YH [P42/mmc], (100) surface by r2SCAN+rVV10 => surface formation energy 1.17 J/m^2
tetragonal LiGeBO4 [I-4, no. 82] by r2SCAN+rVV10 => DOS effective mass of electrons m_de 0.58 mₑ, smallest principal value of the conduction-band effective mass tensor 0.54 mₑ, electron effective mass in the heaviest direction 0.62 mₑ, energy separation to the next conduction band at the CBM 2.89 eV, valence-band DOS effective mass 13.74 mₑ, hole effective mass in the lightest direction 3.76 mₑ